compound & symmetry & theory & remark & energy relative to the P63/mmc (form 1) structure [meV/atom] \\
\hline
zinc-blende NbN & F-43m & MS2 & doubtful: it includes the strain energy of another functional's geometry & 303.9 \\